* P21/m HfSe3(001) on Fm-3m CaF2(110), fit 2: r2SCAN+rVV10 interface separation energy 0.274 J m-2, minimum interfacial distance 3.22 Å, interfacial dipole shift 0.0175 eV
* α2-Ti3Al (0001)/trigonal Ho2O2Se (0001) interface, lattice match 2: r2SCAN+rVV10 minimum interfacial distance 1.98 Å, interfacial dipole shift 1.91 eV
* SrTa2Ir2 (#139): r2SCAN crystal density 13.01 g/cm³, decomposition energy (negative if stable) -10 meV atom⁻¹, cohesive energy 6.93 eV/atom, D(EF) 0.56 per eV per atom
* CsCl-type TmTl (110)/tetragonal CdZnTe2 (100) [zincblende (110)] interface: r2SCAN+rVV10 (remark: this method failed a lab check: work of separation) interface separation energy 1.07 J m-2
* cubic BP (110)/cubic PbTiO3 (110) interface: r2SCAN+rVV10 minimum interfacial distance 1.42 Å, interfacial dipole shift 2.06 eV
* trigonal CaMg2Sb2 (0001)/monoclinic Al2Ge2O7 (100) heterointerface: r2SCAN+rVV10 with HSE06 band edges valence band discontinuity ΔEv (positive if higher in CaMg2Sb2) 3.84 eV, conduction band discontinuity ΔEc (positive if higher in CaMg2Sb2) -0.642 eV
* GaN/a-B0.9Ti0.1O1.55 interface: r2SCAN with hybrid band edges (remark: a learned potential made the glass; this method failed a lab check: barrier for electrons) electron injection barrier 2.95 eV
* InAs0.5P0.25Sb0.25/Al0.3125Ga0.6875As0.0625Sb0.9375 heterostructure, (110) orientation, at the in-plane lattice constant of InAs: HSE06 with spin–orbit coupling conduction band discontinuity ΔEc (positive if higher in Al0.3125Ga0.6875As0.0625Sb0.9375) 0.970 eV, valence band discontinuity ΔEv (positive if higher in InAs0.5P0.25Sb0.25) -0.252 eV, calculated band gap of InAs0.5P0.25Sb0.25 0.261 eV, calculated band gap of Al0.3125Ga0.6875As0.0625Sb0.9375 0.979 eV
* β-Mo2N (100)/fcc Cu (111) interface: r2SCAN+rVV10 interface separation energy 3.02 J m-2, minimum interfacial distance 2.57 Å, ΔΦ (Mo2N relative to Cu) -0.899 eV
* tetragonal La2O2Te (101)/cubic CaS (100) heterointerface, lattice match 2: r2SCAN+rVV10 with HSE06 band edges valence band discontinuity ΔEv (positive if higher in La2O2Te) 1.04 eV, conduction band discontinuity ΔEc (positive if higher in La2O2Te) 0.264 eV
* BN on Bi2Se3: r2SCAN+rVV10 with HSE06 band edges (remark: this method failed a lab check: barrier for holes) valence band discontinuity ΔEv (positive if higher in Bi2Se3) 0.388 eV
* Fm-3m Au(111) on R-3m RbTmS2(0001), fit 2: r2SCAN+rVV10 with HSE06 band edges (remark: this method failed a lab check: a barrier's change between two metals on one substrate; 4f levels left out) Schottky barrier height for electrons 2.90 eV, Schottky barrier height for holes 0.282 eV